Computed values

Compound, Space group, Case, Method, Remark, Nuclear quadrupole coupling constant e²qQ/h of ⁶³Cu [MHz]
monoclinic HfO2, P21/c, "Sr on Hf's site next to interstitial Cu, charge +2, spin 1/2, about C1 symmetry, nucleus: Cu with 4 O at 1.81 to 1.83 Å and 2 Hf at 2.58 to 2.59 Å, part of the defect, 3.7 Å from the atom with the most spin", r2SCAN on HSE06 geometries, not checked against measurements, 42.9